First-principles data

[HSE06] ZnGaVO4 (C2/m): calculated least direct gap = 2.85 eV
[r2SCAN] CaLaMg2 (Fm-3m): formation energy = -0.12 eV/atom